Compound & Space group & Theory & Calculated electronic band gap [eV] & measured \\
\hline
Li2ZrBr6 & P-31m & DFT-HSE06 & 3.80 & - \\
Ag2Zn(CO3)2 & R-3 & DFT-HSE06 & 3.13 & - \\
Ba1 F10 Te2 & C2/c & G0W0 with spin-orbit coupling & 8.45 & - \\
Rb2MgGeTe4 & I-42m & DFT-HSE06 & 1.60 & - \\
Rh3 Ti1 Zr2 & P4/mmm & DFT-r2SCAN & 0.00 & - \\
In1 Na1 S2 & R-3m & DFT-HSE06 & 2.81 & band gap = 2.3 eV \\
Cu2 K1 Se4 Ta1 & Ama2 & DFT-HSE06 & 2.49 & - \\
Cl6 Mg1 & C2/m & r2SCAN+rVV10 & 2.18 & - \\